First-principles data

crystal  case  functional  remark  result
a-InGaZnO4 cooled at a rate of 3 × 10¹² K/s  Ga atom (bonded to 4 O; 3.05 Å from the defect) at an O vacancy holding two H (charge 0; as two H on metals; the missing O was bonded to 1 In, 1 Ga and 1 Zn; nearest metals Zn at 2.1 Å, In at 2.1 Å, Zn at 2.7 Å, Ga at 3.0 Å and Ga at 3.1 Å)  DFT-r2SCAN  such values missed their lab check; a learned potential made the glass  ⁷¹Ga quadrupolar coupling constant C_Q 12.5 MHz; η (EFG) 0.54
amorphous In-Ga-Zn oxide (In:Ga:Zn = 2:2:1)  Ga atom (bonded to 4 O; 3.87 Å from the defect) at interstitial H (charge -1; as H on metal; nearest metals In at 1.7 Å, In at 3.1 Å, In at 3.2 Å, Ga at 3.4 Å and Ga at 3.5 Å)  DFT-r2SCAN  such values missed their lab check; a learned potential made the glass; usually not the lowest form at this charge; includes a lasting rearrangement of the glass  ⁷¹Ga quadrupolar coupling constant C_Q -12.5 MHz; η (EFG) 0.36
amorphous InGaO_x (In/Ga = 1/5)  Ga atom (bonded to 4 O; to 5 O without the defect; 3.39 Å from the defect) at an O vacancy (charge +2; the missing O was bonded to 2 In and 2 Ga; nearest metals Ga at 2.0 Å, In at 2.4 Å, In at 3.0 Å, Ga at 3.1 Å and In at 3.3 Å)  LAK on r²SCAN geometries  such values missed their lab check; a learned potential made the glass; includes a lasting rearrangement of the glass  ⁷¹Ga quadrupolar coupling constant C_Q 22.6 MHz
amorphous In-Ga-Zn-O (In:Ga:Zn = 1:1:4)  Ga atom (bonded to 4 O; 3.82 Å from the defect) at an O vacancy (charge +2; the missing O was bonded to 2 In and 2 Zn; nearest metals Zn at 2.4 Å, In at 2.4 Å, In at 2.4 Å, Zn at 2.9 Å and Zn at 3.4 Å)  LAK on r²SCAN geometries  such values missed their lab check; a learned potential made the glass  ⁷¹Ga quadrupolar coupling constant C_Q -9.4 MHz
Ga2O3 with an amorphous structure  Ga atom (with a share of the trapped electrons; neighbours O at 1.86, 1.92 and 1.94 Å; nearest metal Ga at 2.41 Å; 2.48 Å from the defect) at interstitial H (charge -1; as a hydroxyl; nearest metals Ga at 2.5 Å, Ga at 2.6 Å, Ga at 2.6 Å, Ga at 2.7 Å and Ga at 3.0 Å)  LAK on r²SCAN geometries  such values missed their lab check; a learned potential made the glass; metals trap two of the electrons, and in HSE06 such forms are almost never as stable as charge +1; the sign means little, as η is near 1  ⁷¹Ga quadrupolar coupling constant C_Q 29.9 MHz; η (EFG) 0.92
amorphous In-Ga-Zn oxide (In:Ga:Zn = 1:3:2)  Ga atom (bonded to 4 O; 3.30 Å from the defect) at an O vacancy holding one H (charge -1; as H on metal; the missing O was bonded to 3 Ga; nearest metals Ga at 1.4 Å, In at 2.1 Å, Zn at 2.4 Å, Ga at 3.3 Å and Ga at 3.4 Å)  HSE06 on r²SCAN geometries  such values missed their lab check; a learned potential made the glass; metals trap two of the electrons, and in HSE06 such forms are almost never as stable as charge +1  ⁷¹Ga quadrupolar coupling constant C_Q -14.2 MHz
amorphous GaZnO_x (Ga/Zn = 2/1)  Ga atom (bonded to 5 O; 3.18 Å from the defect) at an O vacancy (charge 0; the missing O was bonded to 2 Ga and 1 Zn; nearest metals Ga at 1.5 Å, Ga at 1.7 Å, Zn at 2.2 Å, Ga at 3.2 Å and Ga at 3.3 Å)  HSE06 on r²SCAN geometries  such values missed their lab check; a learned potential made the glass  ⁷¹Ga quadrupolar coupling constant C_Q 14.3 MHz
amorphous In-Ga-Zn-O (In:Ga:Zn = 2:1:1)  Ga atom (bonded to 5 O; to 4 O without the defect; 2.38 Å from the defect) at interstitial H (charge -1; as a hydroxyl; nearest metals Ga at 2.4 Å, In at 2.7 Å, In at 2.9 Å, Zn at 2.9 Å and In at 3.1 Å)  LAK on r²SCAN geometries  such values missed their lab check; a learned potential made the glass; the structure isn't a minimum in HSE06; it may ionize in a larger cell; metals trap two of the electrons, and in HSE06 such forms are almost never as stable as charge +1; includes a lasting rearrangement of the glass  ⁷¹Ga quadrupolar coupling constant C_Q -16.9 MHz
amorphous InGaO_x (In/Ga = 1/1)  Ga atom (bonded to 4 O; to 5 O without the defect; 2.98 Å from the defect) at interstitial H (charge -1; as H on metal; nearest metals Ga at 1.7 Å, In at 2.0 Å, In at 2.7 Å, Ga at 3.0 Å and In at 3.6 Å)  DFT-r2SCAN  such values missed their lab check; a learned potential made the glass; usually not the lowest form at this charge  ⁷¹Ga quadrupolar coupling constant C_Q -14.1 MHz; η (EFG) 0.46
amorphous InGaO_x (In/Ga = 1/2)  Ga atom (bonded to 5 O at 1.85 to 2.00 Å), pristine structure from quench run 1  HSE06 on r²SCAN geometries  such values missed their lab check; a learned potential made the glass  ⁷¹Ga quadrupolar coupling constant C_Q -17.7 MHz
amorphous GaZnO_x (Ga/Zn = 5/1)  Ga atom (neighbours O at 1.83, 1.85, 1.88 and 2.03 Å; nearest metal Ga at 3.01 Å; 2.77 Å from the defect) at an O vacancy (charge +2; the missing O was bonded to 3 Ga and 1 Zn; nearest metals Ga at 2.1 Å, Ga at 2.3 Å, Ga at 2.8 Å, Zn at 2.9 Å and Ga at 3.1 Å)  LAK on r²SCAN geometries  such values missed their lab check; a learned potential made the glass; includes a lasting rearrangement of the glass  ⁷¹Ga quadrupolar coupling constant C_Q 30.3 MHz; η (EFG) 0.24
amorphous GaZnO_x (Ga/Zn = 1/1)  Ga atom (bonded to 4 O; 3.05 Å from the defect) at an O vacancy holding two H (charge 0; as two H on metals; the missing O was bonded to 2 Ga and 2 Zn; nearest metals Ga at 1.9 Å, Zn at 2.3 Å, Zn at 2.7 Å, Zn at 3.0 Å and Ga at 3.0 Å)  DFT-r2SCAN  such values missed their lab check; a learned potential made the glass  ⁷¹Ga quadrupolar coupling constant C_Q -25.7 MHz; η (EFG) 0.18
amorphous In-Ga-Zn-O (In:Ga:Zn = 1:2:1)  Ga atom (bonded to 5 O at 1.87 to 2.17 Å), pristine structure from quench run 1  LAK on r²SCAN geometries  such values missed their lab check; a learned potential made the glass  ⁷¹Ga quadrupolar coupling constant C_Q 6.5 MHz
amorphous In-Ga-Zn-O (In:Ga:Zn = 1:1:2)  Ga atom (bonded to 4 O; 2.46 Å from the defect) at an O vacancy holding two H (charge +2; as one H on metal and a hydroxyl; the missing O was bonded to 3 In and 1 Zn; nearest metals Zn at 1.9 Å, In at 2.0 Å, In at 2.3 Å, In at 2.9 Å and Zn at 3.7 Å)  HSE06 on r²SCAN geometries  such values missed their lab check; a learned potential made the glass; the sign means little, as η is near 1  ⁷¹Ga quadrupolar coupling constant C_Q -15.9 MHz
amorphous In-Ga-Zn-O (In:Ga:Zn = 2:1:3)  Ga atom (bonded to 4 O at 1.84 to 1.89 Å) (the lower in coupling of 2 such), pristine structure from quench run 2  DFT-r2SCAN  such values missed their lab check; a learned potential made the glass  ⁷¹Ga quadrupolar coupling constant C_Q -10.4 MHz; η (EFG) 0.73
amorphous In-Ga-Zn-O (In:Ga:Zn = 2:3:1)  Ga atom (bonded to 4 O; 3.03 Å from the defect) at interstitial H (charge +1; as a hydroxyl; nearest metals Ga at 2.6 Å, In at 2.6 Å, Ga at 2.7 Å, In at 2.8 Å and In at 3.0 Å)  LAK on r²SCAN geometries  such values missed their lab check; a learned potential made the glass  ⁷¹Ga quadrupolar coupling constant C_Q 12.4 MHz